First-principles data

crystal & space group & system & functional & remark & result \\
\hline
Mg5HfAg4 & P4/mmm & (110) surface, 8.9 Å film & DFT (r2SCAN) & - & mean nearest-neighbour distance 2.827 Å; slab thickness d between the centres of the outermost atoms 7.079 Å; minimum nearest-neighbour distance 2.758 Å \\
B$_{4}$As$_{3}$P & P$\bar{4}$3m, No. 215 & - & DFT (r2SCAN) & - & formation energy -0.2 eV per atom \\
Bi$_{2}$SbAs$_{5}$Te$_{6}$ & Pm, No. 6 & - & hybrid DFT (HSE06) & - & ΔH$_{mix}$ relative to Bi$_{3}$As$_{5}$Te$_{6}$ (Pm) and Sb$_{3}$As$_{5}$Te$_{6}$ (Pm) -2.021 meV atom⁻¹ \\
ordered Ba$_{3.5}$Sr$_{0.5}$PbTe$_{5}$ & Amm2, No. 38 & - & DFT (r2SCAN) & - & volume per atom 42 Å^3/atom \\
HgGeSe & P3m1 & - & DFT-PBEsol & - & volume per atom 23 Å^3/atom \\
hexagonal LaH$_{3}$O$_{3}$ & - & (0001) face, slab thickness = 3.8 Å & MS1 & - & calculated min. direct gap 4.953 eV \\
Sr$_{2}$Ag$_{2}$In & C2/c, No. 15 & (010) face, slab thickness = 12.2 Å & hybrid DFT (HSE06) & doubtful: it includes the strain energy of another functional's geometry & surface formation energy 0.7 J m-2 \\
CsPdCl$_{3}$ & Ibam, No. 72 & point defect Cu$_\text{Pd}$, 1 of 8 replaced & hybrid DFT (HSE06) & doubtful & calculated largest eigenvalue gap in the neighborhood of the Fermi level 2.831 eV \\
SrRh$_{2}$Zn$_{2}$ & Fmmm, No. 69 & point defect In$_\text{Zn}$ (5-fold site), 1 of 12 replaced & DFT-PBEsol & - & density of states N(E) averaged over approximately E$_{F}$ ± 0.4 eV 0.602 states/eV per atom \\
AuAg$_{2}$In & P4/mmm, No. 123 & point defect Pb$_\text{In}$, 1 of 8 replaced & r²SCAN+SOC & - & density of states N(E) averaged over approximately E$_{F}$ ± 0.4 eV 0.303 states/eV per atom \\
La3PdGe3 & Imm2 & (010) surface, 10.8 Å film & DFT (r2SCAN) & - & vacuum work function 3.5 eV \\
LiNi$_{2}$Cu$_{9}$ & P$\bar{3}$m1, No. 164 & - & DFT-PBEsol & - & density of states N(E) averaged over approximately E$_{F}$ ± 0.4 eV 0.443 states/eV per atom; G$_{H}$ 55.90 GPa; Hill Young's modulus E$_{H}$ 150.0 GPa; largest normal-mode wavenumber at the simulation cell's Brillouin-zone center 443.1 cm-1; ΔH$_{mix}$ relative to LiCu$_{3}$ (Pm$\bar{3}$m) and NiCu$_{3}$ (Pm$\bar{3}$m) -18.57 meV atom⁻¹; VRH Poisson's ratio 0.341 \\
Ba$_{3}$MnN$_{3}$ & P6$_{3}$/m, No. 176 & point defect Ca$_\text{Ba}$, 1 of 12 replaced & DFT (r2SCAN) & - & cell parameter a 8.210 Å; cell length c 5.413 Å; mean dopant-site bond length (CN = 4) 2.527 Å; volume change per atom -0.880 % \\
ordered In$_{0.6}$Al$_{0.3}$Ga$_{0.1}$P & C2, No. 5 & - & GFN1-xTB (tight binding) & - & K$_{0}$ 70 GPa \\
In$_{4}$BiSb$_{3}$O$_{8}$ & R$\bar{3}$m, No. 166 & - & TM & doubtful & density of states N(E) averaged over approximately E$_{F}$ ± 0.4 eV 0.172 states/eV per atom \\
Sr$_{2}$ScSbO$_{6}$ & - & (010) surface slab, with a thickness of about 11 Å & DFT-PBEsol & - & cell parameter a 5.678 Å; lattice parameter b 9.816 Å; mean nearest-neighbour distance 2.060 Å; separation of the outermost nuclei along the surface normal 10.55 Å \\